Simulation summary

PBEsol ΔSCF on r²SCAN+rVV10 geometries run on pristine Mo(110), Mo atom (in Cl3MoO; bonded to O and 3 Cl, and to 3 Mo of the surface) of the adsorbed product of the step MoOCl4 → MoOCl3* + Cl*, coverage 0.89 per nm² (remark: its lab check passed, but had no case like this; the product may have lower forms; less sure for a transition metal in a compound) finished: E_B(Mo 3d5/2) (E_F = 0, calibrated to one experimental line) = 228.51 eV, Mo 3d5/2 CLS relative to the substrate component = 0.62 eV